Calculated properties

EAM (force field) predicts that AgAl6 [C2/m] has a bulk modulus B of 88 GPa.
MACE-MPA-0 (machine-learned potential) predicts that Cd3In2SnO8 [#8] has a bulk modulus B of 117 GPa.
PET-OMat-S (machine-learned potential) predicts that ordered Hf0.5Zr0.5N [#59] has a bulk modulus B of 237 GPa.
PBE predicts that ordered Sn0.25Si0.75 [#42] has a bulk modulus B of 63 GPa.
PET-OMAD-S (machine-learned potential) predicts that Cu6BrCl5 [P31m] has a bulk modulus B of 59 GPa.
EAM (force field) predicts that Fe2CoPd [Pmma] (remark: doubtful: it relaxed to a cell whose proportions differ from the given one's by over 8%) has a bulk modulus B of 179 GPa.
MACE-MPA-0 (machine-learned potential) predicts that BaLiAgGeSe4 [#82] has a bulk modulus B of 33 GPa.
LDA predicts that WOSe [P-6m2] has a bulk modulus B of 89 GPa.